Simulation summary

formula, system, theory, W partial atomic charge (IAO) [e], mean partial charge per chlorine ligand in the intrinsic atomic orbital basis [e], mean IAO partial charge on the OH ligands [e], total IAO partial charge of the H₂O ligand [e], IAO charge on the most positive H [e], atomic spin population of tungsten
[WCl2(OH)3(H2O)]- in aqueous media, "octahedral, triplet", ωB97M-V/SMD//B3LYP-D4 with no outer waters, 1.55, -0.61, -0.49, 0.15, 0.432, 1.86